{"formula": "wolframite-type gallium tantalate", "sg": "P2/c", "case": "Ga_Ta", "xc": "r2SCAN with HSE06 band edges", "remark": "further charges may be stable", "N_unpaired (q = +3)": 1, "N_unpaired (q = +2)": 0.00, "N_unpaired (q = -1)": 1, "N_unpaired (q = -2)": 0.00}